DFT results

r2SCAN molecular dynamics predicts that a recoil event initiated on the oxygen sublattice of InGaZnO4 (layered Ga/Zn-ordered phase, axes b < a < c, first shell 3 In and 1 Zn, N = 182, 0 K, initial velocity ~3° off [100], 60° from the nearest neighbour bond, In atom 3.9 Å along the track at 0.9 Å impact parameter, one trajectory, recoil energy 14.3 eV) has a kinetic energy of the struck atom (at 2.57 fs) of 13.76 eV, a kinetic energy of the struck atom (at 4.29 fs) of 13.00 eV, a kinetic energy of the struck atom (at 6.02 fs) of 12.10 eV, a kinetic energy of the struck atom (at 8.72 fs) of 10.73 eV, a kinetic energy of the struck atom (at 12.56 fs) of 8.88 eV and a kinetic energy of the struck atom (at 19.03 fs) of 5.47 eV.
r2SCAN molecular dynamics predicts that a recoiling N atom in BN in F-43m (bonded to 4 B, 184-atom cell at 0 K, kicked along [-0.2 -1 -0.57], 29° from pointing at a bonded neighbour, on a line that passes 0.8 Å from the B atom 1.4 Å ahead, one trajectory after a recoil of 35.7 eV) has a kinetic energy of the struck atom (at 26.31 fs) of 0.54 eV, a kinetic energy of the struck atom (at 39.61 fs) of 0.35 eV, a kinetic energy of the struck atom (at 59.68 fs) of 0.53 eV, a kinetic energy of the struck atom (at 88.36 fs) of 0.22 eV and a kinetic energy of the struck atom (at 130.5 fs) of 0.26 eV.
r2SCAN molecular dynamics gives a recoil event initiated on the tungsten sublattice of WSe2 (2H polytype (6 Se neighbours), 150-atom box at 0 K on the r2SCAN+rVV10 lattice, knock-on velocity parallel to [1 -0.71 -0.29 -0.73], 24° from head-on at a bonded neighbour, clearing the Se atom 2.3 Å ahead by 1.0 Å, single 27.1 eV knock-on run) a kinetic energy of the struck atom (at 95.34 fs) of 3.84 eV, a kinetic energy of the struck atom (at 140.98 fs) of 1.59 eV, a kinetic energy of the struck atom (at 209.9 fs) of 0.65 eV, a kinetic energy of the struck atom (at 317.77 fs) of 1.01 eV, a kinetic energy of the struck atom (at 469.7 fs) of 0.61 eV and a kinetic energy of the struck atom (at 709.7 fs) of 0.14 eV.
r2SCAN molecular dynamics gives a recoiling Te atom in Sb2Te3 (tetradymite structure, bonded to 6 Sb, 140-atom cell at 0 K, at r2SCAN+rVV10's lattice, kicked along [0.66 -1 0.34 -0.02], 48° from pointing at a bonded neighbour, on a line that passes 0.9 Å from the Te atom 4.2 Å ahead, one trajectory after a recoil of 15.7 eV) a kinetic energy of the struck atom (at 7.51 fs) of 15.42 eV, a kinetic energy of the struck atom (at 12.18 fs) of 14.95 eV, a kinetic energy of the struck atom (at 16.94 fs) of 14.24 eV, a kinetic energy of the struck atom (at 24.33 fs) of 12.72 eV, a kinetic energy of the struck atom (at 35.02 fs) of 10.08 eV and a kinetic energy of the struck atom (at 54.33 fs) of 5.38 eV.
r2SCAN molecular dynamics predicts that a recoiling Sb atom in GaSb in F-43m (bonded to 4 Ga, 144-atom cell at 0 K, kicked along [0.17 -1 0.01], 48° from pointing at a bonded neighbour, on a line that passes 1.8 Å from the Ga atom 4.8 Å ahead, one trajectory after a recoil of 15.7 eV) has a kinetic energy of the struck atom (at 7.46 fs) of 15.07 eV, a kinetic energy of the struck atom (at 12.1 fs) of 14.14 eV, a kinetic energy of the struck atom (at 16.91 fs) of 12.93 eV, a kinetic energy of the struck atom (at 24.56 fs) of 11.05 eV, a kinetic energy of the struck atom (at 35.72 fs) of 9.22 eV and a kinetic energy of the struck atom (at 50.94 fs) of 7.86 eV.
r2SCAN molecular dynamics gives a recoil event initiated on the fluorine sublattice of AlF3 (α-AlF3, 2-fold coordinated by Al, 176-atom supercell at 0 K, recoil along [-0.74 -0.26 1 0.58], 97° from the nearest bond direction, impact parameter 0.1 Å to the F atom 2.9 Å ahead, single trajectory at 24.8 eV recoil energy) a kinetic energy of the struck atom (at 30.03 fs) of 0.08 eV, a kinetic energy of the struck atom (at 44.87 fs) of 0.11 eV, a kinetic energy of the struck atom (at 68.73 fs) of 1.07 eV, a kinetic energy of the struck atom (at 102.62 fs) of 0.25 eV, a kinetic energy of the struck atom (at 152.5 fs) of 0.12 eV and a kinetic energy of the struck atom (at 229.64 fs) of 0.06 eV.